Simulation summary

Within RPBE//rev-vdW-DF2, CHOH_ads → COH_ads + H_ads on aluminum-terminated RuAl(100) (remark: not checked against measurements) is found to have a surface reaction energy ΔE, each adsorbate in its own cell of 0.51 eV.

Within RPBE//rev-vdW-DF2, the decomposition of surface-bound BH2OH to surface-bound BHOH and hydrogen adatom on Ru(0001) (remark: not checked against measurements; a bond is so stretched that an adsorbate may be little more than its pieces) is found to have a surface reaction energy ΔE, each adsorbate in its own cell of -0.32 eV.

the decomposition of surface-bound MoO2I2 to surface-bound MoOI2 and oxygen adatom on Mo(110) was studied in optB88-vdW//rev-vdW-DF2 (remark: this method puts whole depositions too far uphill), where its surface reaction energy ΔE, each adsorbate in its own cell equals -0.32 eV.

the reaction TaH2Cp2* → TaH2(Cp)* + (Cp)* on Si-terminated TaSi2(10-12) was studied in RPBE//rev-vdW-DF2 (remark: this method puts whole depositions too far uphill; the surface itself rearranges), where its surface reaction energy ΔE, each adsorbate in its own cell equals -0.54 eV.